Computed values

In$_{2}$S$_{3}$ (Imm2)
functional: HSE06
calculated smallest direct gap: 1.95 eV
calculated band gap including spin-orbit coupling: 1.89 eV
D$_{calc}$: 3.96 g/cm^3
E$_{hull}$ (compound itself excluded from the hull): 31 meV atom⁻¹
measured: In2S3 (β, I41/amd): smallest direct gap 2.0 eV (300 K, optical), band gap 2.0 eV, density 4.61 g/cm³